First-principles data

formula & symmetry & method & average on-site harmonic force constant for lithium [N/m] & average on-site harmonic force constant for ruthenium [N/m] & average on-site harmonic force constant for oxygen [N/m] \\
\hline
Li3RuO4 & P2/c & r2SCAN & 52 & 594 & 200 \\